Calculated properties

Formula; Case; Theory; Remark; ¹⁷O NMR quadrupolar coupling parameter C_Q [MHz]
amorphous 1:1:4 indium-gallium-zinc oxide; "O atom (bonded to 1 In and 3 Zn; 2.69 Å from the defect) at interstitial H (charge -1; as H on metal; nearest metals Zn at 1.7 Å, In at 1.9 Å, Zn at 2.5 Å, In at 2.9 Å and Zn at 3.2 Å)"; HSE06 on r2SCAN geometries; "such values missed their lab check; a learned potential made the glass; usually not the lowest form at this charge"; 3.32